Calculated properties

r2SCAN with HSE06 band edges gives ZrO₂ with a crystalline Ti₃HfN₄ metal gate, with 2 O/nm² at the interface (remark: a learned potential made the glass; doubtful) a p-type barrier height of 3.992 eV. r2SCAN with HSE06 band edges predicts that ZrO₂ with a W metal gate (remark: a learned potential made the glass; doubtful) has a p-type barrier height of 3.858 eV. r2SCAN with HSE06 band edges gives crystalline Ti3ZrC4 on amorphous HfSiO4 (remark: a learned potential made the glass; doubtful) a p-type barrier height of 3.62 eV. r2SCAN with hybrid band edges predicts that Ta₀.₈B₀.₂O₂.₃/GaN (remark: a learned potential made the glass) has a ΔE_v (GaN relative to Ta₀.₈B₀.₂O₂.₃) of 1.215 eV. r2SCAN with HSE06 band edges predicts that HfO₂ with a Sc₃Sr metal gate (remark: a learned potential made the glass; doubtful) has a p-type barrier height of 4.651 eV. r2SCAN with HSE06 band edges predicts that Al₂O₃ with a largely disordered Cd metal gate, with 2 O/nm² at the interface (remark: a learned potential made the glass; doubtful) has a p-type barrier height of 3.518 eV. r2SCAN with hybrid band edges predicts that amorphous Sm0.7B0.3O1.5 on GaN (remark: a learned potential made the glass; 4f levels left out) has a ΔE_v (GaN relative to Sm₀.₇B₀.₃O₁.₅) of 1.092 eV. r2SCAN with HSE06 band edges gives HfO₂ with a crystalline TaAlC₂ metal gate, with 4.5 O/nm² at the interface (remark: a learned potential made the glass; doubtful) a p-type barrier height of 4.214 eV. r2SCAN+rVV10 with HSE06 band edges predicts that TiS₂/monolayer PbI₂ (remark: this method failed a lab check: a barrier's change between two contacts, against spectra) has a p-type barrier height of 0.926 eV. r2SCAN with HSE06 band edges gives ZrO₂ with a crystalline NbTc metal gate, with 4.5 O/nm² at the interface (remark: a learned potential made the glass; doubtful) a p-type barrier height of 3.76 eV. r2SCAN with HSE06 band edges predicts that crystalline WZn on amorphous Al2O3 with 2 O/nm² between them (remark: a learned potential made the glass; doubtful) has a p-type barrier height of 3.789 eV. r2SCAN with HSE06 band edges predicts that BaHf on amorphous ZrO2 (remark: a learned potential made the glass; doubtful) has a p-type barrier height of 4.382 eV. r2SCAN with HSE06 band edges gives HfSiO₄ with an AlSi metal gate (remark: a learned potential made the glass; doubtful) a p-type barrier height of 4.872 eV. r2SCAN with HSE06 band edges gives crystalline Ta3ZrN4 on amorphous Al2O3 with 4.5 O/nm² between them (remark: a learned potential made the glass; doubtful) a p-type barrier height of 3.77 eV. r2SCAN with HSE06 band edges gives HfSiO₄ with a largely disordered Sr₃Nb metal gate, with 7 O/nm² at the interface (remark: a learned potential made the glass; doubtful) a p-type barrier height of 5.134 eV. r2SCAN with HSE06 band edges predicts that Al₂O₃ with a largely disordered Y₃Nb metal gate, with 2 O/nm² at the interface (remark: a learned potential made the glass; doubtful) has a p-type barrier height of 5.229 eV. r2SCAN with hybrid band edges predicts that Ge₀.₉Dy₀.₁O₁.₉₅/4H-SiC (remark: a learned potential made the glass; 4f levels left out) has a ΔE_v (4H-SiC relative to Ge₀.₉Dy₀.₁O₁.₉₅) of 2.951 eV. r2SCAN with HSE06 band edges predicts that Mn3Zn on amorphous SiO2 (remark: a learned potential made the glass; doubtful) has a p-type barrier height of 5.282 eV. r2SCAN with HSE06 band edges gives CdGa on amorphous Al2O3 (remark: a learned potential made the glass; doubtful) a p-type barrier height of 4.528 eV. r2SCAN with hybrid band edges predicts that Be₀.₆La₀.₄O₁.₀₃N₀.₁₁/GaN (remark: a learned potential made the glass) has a ΔE_v (GaN relative to Be₀.₆La₀.₄O₁.₀₃N₀.₁₁) of 0.181 eV. r2SCAN with HSE06 band edges gives Al₂O₃ with a largely disordered Tl₃Mo metal gate, with 4.5 O/nm² at the interface (remark: a learned potential made the glass; doubtful) a p-type barrier height of 3.645 eV. r2SCAN with HSE06 band edges gives Al₂O₃ with a crystalline Ti₃Pt metal gate, with 2 O/nm² at the interface (remark: a learned potential made the glass; doubtful) a p-type barrier height of 4.428 eV. r2SCAN with hybrid band edges gives Zr₀.₇Si₀.₃O₁.₇₁N₀.₁₉/GaN (remark: a learned potential made the glass) a ΔE_v (GaN relative to Zr₀.₇Si₀.₃O₁.₇₁N₀.₁₉) of 0.631 eV. r2SCAN with HSE06 band edges gives crystalline HfTaC2 on amorphous HfO2 (remark: a learned potential made the glass; doubtful) a p-type barrier height of 4.176 eV. r2SCAN with hybrid band edges predicts that Ba₀.₇Nb₀.₃O₁.₄₅/4H-SiC (remark: a learned potential made the glass) has a ΔE_v (4H-SiC relative to Ba₀.₇Nb₀.₃O₁.₄₅) of 1.964 eV. r2SCAN with HSE06 band edges gives Al₂O₃ with a largely disordered CaCd metal gate, with 2 O/nm² at the interface (remark: a learned potential made the glass; doubtful) a p-type barrier height of 5.205 eV. r2SCAN with HSE06 band edges gives HfO₂ with a Rh₃Mo metal gate (remark: a learned potential made the glass; doubtful) a p-type barrier height of 3.457 eV. r2SCAN with HSE06 band edges gives HfO₂ with a Nb₃Ta metal gate (remark: a learned potential made the glass; doubtful) a p-type barrier height of 4.065 eV. r2SCAN with HSE06 band edges gives ZrO₂ with a largely disordered Zn metal gate, with 4.5 O/nm² at the interface (remark: a learned potential made the glass; doubtful) a p-type barrier height of 3.568 eV. r2SCAN with HSE06 band edges predicts that SbZr on amorphous SiO2 (remark: a learned potential made the glass; doubtful) has a p-type barrier height of 5.087 eV. r2SCAN with dielectric-dependent hybrid r2SCAN band edges gives Sc₂O₃/Si(100) (remark: a learned potential made the glass; this method failed its lab check) a ΔE_v (Si relative to Sc₂O₃) of 3.26 eV and an IPE threshold of 2.77 eV. r2SCAN with hybrid band edges predicts that Lu₀.₈B₀.₂O₁.₅/GaN (remark: a learned potential made the glass) has a ΔE_v (GaN relative to Lu₀.₈B₀.₂O₁.₅) of 1.011 eV.